DFT results

In-Ga-Zn oxide (amorphous, 2:1:3 metal atomic ratio), O atom (neighbours Zn at 1.95 Å (which has 4 O), Zn at 1.99 Å (4 O), Zn at 2.05 Å (4 O), Ga at 2.14 Å (4 O); 2.55 Å from the defect) at an O vacancy holding one H (charge +1; as H on metal; the missing O was bonded to 2 In, 1 Ga and 1 Zn; nearest metals Ga at 1.7 Å, In at 2.2 Å, In at 2.5 Å, Zn at 2.5 Å and Ga at 3.2 Å); r²SCAN (remark: not checked against measurements; a learned potential made the glass; without the cell's charged background, about 0.2 eV higher per unit of positive charge; with the core hole its sign may differ); O 1s binding energy shift without final-state effects, relative to the O average in the defect-free film 0.24 eV; change in the atom's initial-state O 1s binding energy on introducing the defect 0.38 eV
amorphous In-Ga-Zn oxide (In:Ga:Zn = 1:4:1), O atom (bonded to 1 In, 2 Ga and 1 Zn; 2.72 Å from the defect) at an O vacancy holding one H (charge +1; as H on metal; the missing O was bonded to 3 Ga and 1 Zn; nearest metals Ga at 1.8 Å, Ga at 2.0 Å, Ga at 2.4 Å, Zn at 2.6 Å and Ga at 3.6 Å); r²SCAN (remark: not checked against measurements; a learned potential made the glass; without the cell's charged background, about 0.2 eV higher per unit of positive charge; with the core hole its sign may differ); O 1s binding energy shift without final-state effects, relative to the O average in the defect-free film 0.24 eV; change in the atom's initial-state O 1s binding energy on introducing the defect 0.13 eV